| formula | space group | system | theory | remark | result |
|---|---|---|---|---|---|
| amorphous indium zinc oxide (In:Zn = 2:1 in atomic ratio) with interstitial oxygen | - | at a site where it rests at charge 0 as a peroxide ion, with O bonded to In at 2.26 Å, In at 2.31 Å, In at 2.34 Å, and O bonded to In at 2.22 Å, In at 2.33 Å, Zn at 2.47 Å | HSE06 (relaxed in HSE06) | a learned potential made the glass; not checked against measurements, and a related check on crystals missed; one site in one model; includes a lasting rearrangement of the glass | correlation energy U -0.68 eV |
| rutile titania | P4_2/mnm | ruthenium-for-titanium substitution, charge +2, spin 1, about C2 symmetry, nucleus: Ru with 6 O at 1.80 to 2.07 Å, part of the defect and with the most spin | DD-PBE0 on HSE06 geometries | - | net unpaired spin inside the atomic Voronoi polyhedron 1.299 electrons |
| short-circuited HfN(111)/Ga0.67Sc0.33N(0001)/HfN(111) capacitor with a wurtzite film and Hf-terminated electrodes | - | 8 cation planes thick, ordered alloy with zigzag chains of the rarer cation, rock-salt HfN strained to fit the film, single domain | HSE06 band edges on the r2SCAN+rVV10 line-up | this method missed its lab check; an interface reacted; sensitive to the k-mesh | Φ_n (P pointing away from the interface) 1.73 eV; electron injection barrier at the electrode to which the polarization points 1.44 eV; E_F − E_V at the interface that the polarisation points away from 2.54 eV; hole Schottky barrier height with polarization pointing toward the interface 2.83 eV |
| initially clean Mo(110) surface with N at a coverage of 7.2 × 10¹⁴ cm⁻² | - | recoil ejection of MoN from the surface, kick along the outward normal to the group MoN as a whole with ligands that it shared with its neighbours, which has 10 Mo-Mo, 1 Mo-N and 2 N-Mo bonds to the surface and whose Mo lies 1.01 Å below the highest atom, 0.84 nm² cell at 0 K | r2SCAN+rVV10 on r2SCAN geometries | the same calculation in r2SCAN missed its lab check on differences between elements' cohesive energies | energy cost of removing a neutral MoN group with both fragment and surface held rigid 12.21 eV |
| SiO2 on 4H-SiC(11-20) | - | Si atom (bonded to 3 C at 1.82 to 1.84 Å; 2.1 Å from the defect's centre; 6.9 Å into the 4H-SiC from the interface) at a C vacancy (charge +2; 6.9 Å into the 4H-SiC from the interface) in a stack | HSE06 ΔSCF | atoms' shifts narrowly missed their lab check; one small model of the interface; the frozen core made Si's shifts 12% too large in test molecules | ΔBE (Si 2p, same atom, with defect minus without) 1.17 eV |
| extra Sr atom in hydrogenated amorphous silicon carbide (SiC:H) with 42% H | - | charge +2, mean over cells' lowest sites | DFT-r2SCAN | the glass is a bond-switching model | total magnetisation 0.0 μ_B |
| C | Fd-3m | Mg on C's site next to interstitial H, charge 0, spin 1/2, about Cs symmetry, nucleus: C with 4 C at 1.52 to 1.55 Å, 2.27 Å from the atom with the most spin, mean of 4 alike | DD-PBE0 on HSE06 geometries | - | carbon-13 contact hyperfine coupling 21.0 MHz; ¹³C anisotropic hyperfine parameter b (A∥ = a + 2b) 3.93 MHz; net unpaired spin inside the atomic Voronoi polyhedron 0.028 electrons |
| 4H-silicon carbide | - | titanium-for-silicon substitution adjacent to a silicon antisite on the carbon site, 4H polytype, charge +1, spin 1/2, on the quasi-cubic site of C and the quasi-cubic site of Si, about C3v symmetry, nucleus: Si with 4 C at 1.89 to 1.90 Å, 3.36 Å from the atom with the most spin | DFT-HSE06 | - | net unpaired spin inside the atomic Voronoi polyhedron 0.002 electrons; s-projected spin magnetization within the atom's PAW sphere 0.002 electrons |
| O_i in a-InGaZnO4 (quench rate 270 K/ps) | - | at a site where it rests at charge 0 as a peroxide ion, with O bonded to Zn at 2.01 Å, Zn at 2.05 Å, In at 2.34 Å, and O bonded to Zn at 2.06 Å, Ga at 2.14 Å, Fermi level at the conduction band minimum, against ½O2 | DFT-HSE06 | a learned potential made the glass; not checked against measurements, and a related check on crystals missed; a single hole may be bound too weakly; one site in one model; a lower form of another sort isn't counted | formation energy in charge state -1 0.34 eV |
| amorphous ZrO2 on an amorphous Al2O3 substrate | - | O atom (bonded to 3 Zr at 2.06 to 2.29 Å; 3.2 Å from the defect's centre; 5.8 Å into the amorphous ZrO2 from the other interface) at an O vacancy (charge +1; spin moment 1 μB; 5.7 Å into the amorphous ZrO2 from the interface) in a stack | HSE06 ΔSCF | atoms' shifts narrowly missed their lab check; one small model of the interface; the mean of any spin-split line | ΔBE (O 1s, same atom, with defect minus without) 0.10 eV |
| Al3Sc | Pm-3m | L12 structure, under a constant hydrostatic tension of 2 GPa, in tension along [100], other stresses relaxed, stress and strain counted from the hydrostatic state | DFT-r2SCAN | past the first instability in r2SCAN | Cauchy stress at 27.5% tensile strain 17.4 GPa; Cauchy stress at 30% tensile strain 17.4 GPa; Cauchy stress at 32.5% tensile strain 17.1 GPa; Cauchy stress at 35% tensile strain 16.7 GPa |
| In-Zn-O in the amorphous phase (In:Zn at. ratio 1:5) | - | O atom (bonded to 1 In and 2 Zn; 2.81 Å from the defect) at an O vacancy (charge 0; the missing O was bonded to 1 In and 3 Zn; nearest metals Zn at 1.7 Å, Zn at 1.7 Å, Zn at 1.7 Å, In at 2.5 Å and In at 3.4 Å) | DFT-r2SCAN | such values missed their lab check; a learned potential made the glass | ¹⁷O quadrupole coupling constant (C_Q) 3.45 MHz; electric field gradient asymmetry parameter 0.79 |
| otherwise clean adatom-terminated Si(111)(2×2) | - | reaction F* + H* → HF(g) (recombinative desorption) at an adatom and the nearest rest atom (Si-F and Si-H), 1.54 nm² cell | rev-vdW-DF2//r2SCAN+rVV10 | not checked against measurements | energy of reaction to the separated products 2.67 eV; reaction energy to the adsorbed products, before desorption 2.30 eV; ΔE_des of the gaseous product 0.37 eV |
| dissociation of adsorbed NH3 into adsorbed NH2 and H on the Si/Ti-terminated Ti5Si3(0001) surface | - | - | rev-vdW-DF2 | the program warned about an electronic state | length of the breaking N-H bond in the transition state 1.30 angstrom; magnitude of the imaginary frequency at the transition state in the rigid-slab approximation 1051 cm⁻¹; q_ads(TS), net Bader charge -0.41 e; ZPE difference between transition state and initial state -0.20 eV |
| interstitial O in a stack of monoclinic HfO2(010) between TiN(001) electrodes with 3.7 more O per nm² | - | 6.9 Å from the electrode's outer plane at interface 1, in the monoclinic HfO2, 9.4×10¹³ per cm² | DFT-r2SCAN | one site in one model; the defect moves or rebonds away from this site | charge state q(E_F = E_F,electrode) -2 e; defect-induced gain in Bader electrons of the electrode -0.81; Q_Bader(O) -1.31 e; d(O–Hf), shortest bond of the O atom 2.010 angstrom |
| bare Ga2O3(010) in its β phase | - | ordered monolayer of the thiol C12H26S (R-SH → RS* + H*, R = dodecyl, H* on a surface anion), 2.91 molecules per nm², 2 per cell | rev-vdW-DF2 | not checked against measurements; the uncoated surface has a lower, rebuilt form | energy change per molecule on reaction of the gas with the uncoated surface (negative if energy is released) -3.19 eV; reaction energy per unit area relative to the uncoated surface and gas-phase molecules (negative = favorable) -9.3 eV/nm² |
| GaP(110), otherwise clean | - | reaction SiH3* → SiH2* + H* (decomposition of an adsorbed fragment; the group's H moves to a surface Ga atom that is two bonds from its site, and its Si atom bonds to a surface P atom that is three or more bonds from its site) at two bonded surface atoms (Ga-SiH3 and P-H), 1.25 nm² cell | HSE06-D3(BJ)//r2SCAN+rVV10 | its k-points omit Γ, so the gap may be too wide | calculated thin-slab band gap including surface states before the reaction 2.39 eV; E_HOMO − E_vac of the slab before the reaction step -6.05 eV; energy of the slab's lowest unoccupied state relative to the vacuum level before reaction -3.65 eV; calculated HOMO–LUMO gap of the thin slab at the TS (including surface states) 2.33 eV; calculated E_LUMO − E_HOMO of the thin slab with the products on the surface (surface states counted) 2.37 eV |
| gaseous ZrCpH3 | - | name: (cyclopentadienyl)trihydridozirconium | binary-encounter-Bethe (BEB) theory on G0W0 levels//ωB97X-D3(BJ) | not checked against measurements | electron-impact total ionization cross section (TICS) at 10 eV 0.0588 Å²; electron-impact total ionization cross section (TICS) at 12 eV 1.57 Å²; electron-impact total ionization cross section (TICS) at 15 eV 4.03 Å²; electron-impact total ionization cross section (TICS) at 20 eV 8.17 Å²; electron-impact total ionization cross section (TICS) at 30 eV 13.6 Å²; electron-impact total ionization cross section (TICS) at 50 eV 17.6 Å² |
| monoclinic ZrO2 | P21/c | Si on Zr's site next to Si on Zr's site, charge -1, spin 1/2, about C1 symmetry, nucleus: Si with 6 O at 1.78 to 1.87 Å, part of the defect, 3.31 Å from the atom with the most spin | DFT-HSE06 | this charge is never the stable one; the isotropic part lacks core polarization | ²⁹Si A-tensor principal component of least magnitude -91.8 MHz; median-magnitude eigenvalue of A(²⁹Si) -92.0 MHz; largest-magnitude principal value of the ²⁹Si hyperfine tensor -96.7 MHz |
| amorphous In-Ga oxide (In:Ga = 3:1) | - | In atom (bonded to 5 O; to 6 O without the defect; 2.36 Å from the defect) at an O vacancy (charge +2; the missing O was bonded to 4 In; nearest metals In at 2.2 Å, In at 2.4 Å, In at 2.7 Å, In at 2.7 Å and In at 3.3 Å) | HSE06 on r2SCAN geometries | such values missed their lab check, which had only other elements; a learned potential made the glass; includes a lasting rearrangement of the glass | ¹¹⁵In quadrupolar coupling constant C_Q 299 MHz |
| periodic bulk crystal of CrF3 | R-3c | etch reaction CrF3(s) + 3 HCl(g) → CrCl3(g) + 3 HF(g) | HSE06-D3(BJ)//r2SCAN+rVV10 | only r2SCAN+rVV10 has a lab check's verdict | overall energy of reaction per atom etched 2.91 eV |
| α-arsenic tritelluride | - | nickel-for-arsenic substitution, on the 4i site with 6 Te neighbours at a mean 2.88 Å, in the growth that favours it most, with chemical potentials relative to the elements of -0.86 eV for Ni and -0.02 eV for As | r2SCAN+rVV10 with HSE06 band edges | not checked against measurements | charge-state +1 formation energy (E_F at the VB maximum) 0.49 eV; charge-state 0 formation energy (E_F at the VB maximum) 0.80 eV; charge-state -1 formation energy (E_F at the VB maximum) 1.23 eV; charge-state -2 formation energy (E_F at the VB maximum) 2.29 eV; defect formation enthalpy with the Fermi energy at midgap 0.80 eV |
| Cl2 on fluorinated bixbyite In2O3(111) (3.4 bridging F/nm²) | - | coverage 0.56 per nm², intact | r2SCAN+rVV10 | - | q_ads (Bader, net) -0.01 e; E_vac(after adsorption) − E_vac(before adsorption) -0.11 eV |
| O-covered Ag(111) at a coverage of 10.4 O atoms/nm², starting from the clean surface | - | reaction O(g) → O(surface), 0.86 nm² cell | RPBE//r2SCAN+rVV10 | r2SCAN+rVV10 missed its lab check; a rebuilt layer, which a real surface needn't reach | mean energy of reaction for building up this coverage from zero -2.94 eV |
| adsorbed H atom on Ir(100) | - | - | RPBE//rev-vdW-DF2 | the same calculation in rev-vdW-DF2 missed its lab check | E_f [reference species: H2(g)] -0.51 eV |
| gaseous Pt(OH)(hfac) | - | name: (hexafluoroacetylacetonato)(hydroxo)platinum | G0W0@ωB97X-D3(BJ)//ωB97X-D3(BJ) | not checked against measurements | BE of occupied level 7 (levels counted from the highest, degeneracies grouped) 12.4 eV; BE of occupied level 8 (levels counted from the highest, degeneracies grouped) 13.2 eV; BE of occupied level 9 (levels counted from the highest, degeneracies grouped) 13.7 eV; BE of occupied level 10 (levels counted from the highest, degeneracies grouped) 15.4 eV; BE of occupied level 11 (levels counted from the highest, degeneracies grouped) 15.8 eV; BE of occupied level 12 (levels counted from the highest, degeneracies grouped) 16.3 eV |
| CoSi (cobalt monosilicide) | P2_13 | bound N–vacancy pair, with the vacancy on the Si site,, N next to 3 Co | PBEsol on rescaled r2SCAN geometries | not checked against measurements | interstitial N–vacancy binding energy without zero-point correction (positive = attractive) 2.00 eV; zero-point-corrected vacancy binding energy E_bind of interstitial N (ZPE from r2SCAN, positive when binding is favorable) 2.04 eV |
| Pca2₁ ZrO2 with 12.5% Sc on cation sites, compensated by vacancies on 3.12% of O sites | - | clamped to the polar phase's (111) plane at 0% biaxial strain, in its own lowest orientation, one quasi-random Zr28Sc4O62 cell | HSE06 on r2SCAN+rVV10 geometries | not checked against measurements; the polar phase is strongly distorted; the best-oriented polar phase is strongly distorted | total energy relative to the ferroelectric orthorhombic (Pca2_1) film 0.0 meV per formula unit |
| β-Si3N4(0001) at surface densities of 6.0 F nm⁻² and 6.0 NH nm⁻² | - | etch step (*N)2(*NH)SiF + HCl(g) → (*N)(*NH)SiClF + *NH (HCl breaking the Si-N back bond (to *N)), 1.50 nm² cell | r2SCAN+rVV10 | the saddle covers only a later part of the step; so low a frequency is only rough | transition-state imaginary frequency ν‡ (lower limit) 114 cm⁻¹ |
| (CH3)3CNH2* → CH3C(CH2)(CH3)NH2* + H* on Ru(0001) with 1.3 2,3-dimethylbutadiene molecules per nm² preadsorbed | - | 1.59 nm² cell, dmbd: 2,3-dimethylbutadiene | rev-vdW-DF2 | this method missed its lab check on clean surfaces' barriers; the clean surface's cell may differ in width | E_TS(covered) − E_TS(clean), both relative to the gas phase 0.24 eV |
| H absorbed interstitially just under the (110) surface of W | - | the most weakly bound atom of an adsorbed layer of 10.5 H atoms/nm² (6 per cell), with the others left on the surface, most stable site up to 2.15 Å deep | rev-vdW-DF2 | - | height of the hydrogen atom over the uppermost atoms of the pristine surface -0.36 angstrom; minimum H–W interatomic distance 1.83 angstrom; d_H–H (H atom to closest H) 2.04 angstrom; d(H–H) to the nearest other atom of the adlayer 2.04 angstrom; atoms-in-molecules (AIM) charge of hydrogen -0.48 e |
| V (vanadium) | Im-3m | Cl at a vacancy trap site, Cl next to 10 V, including the vacancy's formation, Cl taken from HCl with release of H2 | PBEsol on rescaled r2SCAN geometries | not checked against measurements; run without spin, though r2SCAN would give the crystal moments | solution energy without ZPE correction 1.69 eV; dissolution energy with r2SCAN zero-point correction 1.67 eV |